Q: What does ωB97X-D3(BJ) give for the gas-phase protolysis Rh(EtCp)(chd) + HBr → Rh(chd)Br + EtCpH (EtCpH: 1-ethylcyclopentadiene, chd: 1,3-cyclohexadiene)?
A: The length of the reacting Rh–C bond in the first reactant is 2.21 angstrom, the MBO(Rh–C) for the reacting bond in the first reactant is 1.84, the net charge on the Rh atom in reactant 1 by Hirshfeld partitioning is 0.33 e, the H–Br bond length (reacting bond, second reactant) is 1.42 angstrom and the MBO of the reacting H–Br bond in reactant 2 is 0.99.

Task: estimate the ωB97X-D3(BJ) result for the transition state of the gas-phase protolysis Rh(EtCp)(CO)2 + N2H4 → Rh(NH2NH)(CO)2 + EtCpH (singlet path; EtCpH: 1-ethylcyclopentadiene).
Answer: length of the breaking Rh–C bond 2.42 angstrom, Mayer bond order of the scissile rhodium–carbon bond 0.54, length of the breaking H–N bond 1.60 angstrom, Mayer bond order of the scissile hydrogen–nitrogen bond 0.18, d(Rh–N) of the forming bond 2.04 angstrom and Rh–N Mayer bond order (forming bond) 0.65

Task: estimate the ωB97X-D3(BJ) result for the gas-phase reaction CpRh(C4H6) + HBr → Rh(CH2CHCHCH2)Br + C5H6.
Answer: length of the reacting Rh–C bond in the first reactant 2.20 angstrom, MBO(Rh–C) for the reacting bond in the first reactant 1.89, net charge on the Rh atom in reactant 1 by Hirshfeld partitioning 0.34 e, H–Br bond length (reacting bond, second reactant) 1.42 angstrom and MBO of the reacting H–Br bond in reactant 2 0.99